{"compound": "Ge-Ti co-doped Pbcn Hf0.5Zr0.5O2 (3.12 cat.% Ge, 3.12 cat.% Ti)", "system": "stress-free, one quasi-random Hf15Zr15GeTiO64 cell", "method": "r2SCAN+rVV10", "effective coordination of Ge atoms": 5.9, "d_mean(Ge), bond length [angstrom]": 1.920, "effective coordination of Hf atoms": 5.8, "d_mean(Hf), bond length [angstrom]": 2.078, "effective coordination of Zr atoms": 5.8, "d_mean(Zr), bond length [angstrom]": 2.096}